r2SCAN+rVV10 run on orthorhombic ClEuO2Pb [Cmcm] finished: net magnetic moment = 1.2 μB per atom
PBEsol, from the elastic constants run on tetragonal In3Li2 [P4/m] finished: longitudinal sound speed of a polycrystal = 3.33 km/s, shear sound speed of a polycrystal = 1.80 km/s, Debye temperature from the elastic constants = 217 K
DFT (r2SCAN) run on rhombohedral DyPbPtRh3 [R3m] finished: volume = 18 Å³ per atom
PBE0 run on hexagonal lanthanum(III) fluoride [P6_3/m] finished: net magnetic moment = 0.0 μB per atom